Simulation summary

compound	space group	case	method	remark	ΔE_sub [eV]
ZnCd2Se3	No. 44	substitutional Au on the Cd site (Au_Cd), 1 of 10 replaced	r2SCAN+SOC	doubtful: it includes the strain energy of another functional's geometry	2.45
B5P2AsSb2	No. 160	substitutional Sn on the Sb site (Sn_Sb) (site 2 of 2), 1 of 6 replaced	r²SCAN	-	0.64
Cu2SrSi2	No. 139	substitutional Pt on the Cu site (Pt_Cu), 1 of 10 replaced	r²SCAN	-	-1.48
ordered CuAlS1.5Te0.5	No. 5	substitutional Sb on the Te site (Sb_Te), 1 of 4 replaced	HSE06	doubtful: it includes the strain energy of another functional's geometry	1.78
beta′-molybdic anhydride	-	substitutional Ni on the Mo site (Ni_Mo) (site 1 of 2), 1 of 8 replaced	GGA-PBEsol	-	9.74
Bi4Si3O12	I-43d	Hg substituting for Bi, 1 in 8	GGA-PBEsol	doubtful	4.39
Ag3AsO4 (trisilver arsenate)	No. 218	substitutional Zn on the Ag site (Zn_Ag), 1 of 12 replaced	HSE06	-	-1.47
KBO2 (potassium metaborate)	No. 167	substitutional Sn on the B site (Sn_B), 1 of 12 replaced	PBEsol+D3(BJ)	doubtful: it includes the strain energy of another functional's geometry	5.23